decomposition step of surface-bound cyclic CH(SiI)CHCHCHCH to cyclic CH(Si)CHCHCHCH plus adsorbed I on Si/Ti-terminated Ti5Si3(0001)
functional: r2SCAN+rVV10//rev-vdW-DF2
remark: the same calculation in rev-vdW-DF2 missed its lab check; run without spin, with rev-vdW-DF2's change with spin added; the program warned about an electronic state; no saddle, as the path falls straight to the products; the top lies below the separated reactants or products
energy of the proposed path's top above the adsorbed reactant: -0.07 eV

N2O* → N2* + O* on Rh(111) precovered with 3.0 CH2CHCH2/nm², surface cell area 1.01 nm²
functional: RPBE//rev-vdW-DF2
remark: no saddle was found on the path; the reactant is unbound in this method, so this means little; the top lies below the separated reactants or products
energy of the proposed path's top above the adsorbed reactant: -0.04 eV